DFT results

Crystal; Symmetry; Theory; Result
MgCdPt2In2; P-4m2; PBEsol; "electronic density of states near the Fermi level (within about 0.4 eV) 0.423 states/eV per atom; ω_max(Γ) of the simulation cell 238.6 cm⁻¹; excess enthalpy over a mechanical mixture of F-43m MgPtIn and F-43m CdPtIn -2.720 meV/atom"
BaCd2CuO4; Amm2; LDA+U; electronic density of states near the Fermi level (within about 0.4 eV) 0.257 states/eV per atom
ordered Cd0.75Hg0.25TlCl; I-42m; r2SCAN+SOC; electronic density of states near the Fermi level (within about 0.4 eV) 0.100 states/eV per atom
Zr6CN5; P-3m1; PBEsol; "electronic density of states near the Fermi level (within about 0.4 eV) 0.301 states/eV per atom; Voigt–Reuss–Hill shear modulus 164.9 GPa; Young's modulus (Voigt–Reuss–Hill average) 409.1 GPa; elastic stiffness coefficient c11 468.7 GPa; elastic stiffness coefficient c12 148.2 GPa; elastic stiffness coefficient c13 173.9 GPa"